- BaAg2MnS4 [I222], +1.5% shear strain between [001] and [100]: r²SCAN magnetization M 0.4 Bohr magnetons per atom
- Mn3PtN [P-4m2]: LDA magnetization M 0.0 Bohr magnetons per atom
- LaCoZn6 [P4/mmm]: r2SCAN+SOC (remark: not the ground state; doubtful) magnetization M 0.2 Bohr magnetons per atom
- Sn2NiF6 [P-3], spins alternating (0001) planes: r2SCAN+rVV10 magnetization M 0.0 Bohr magnetons per atom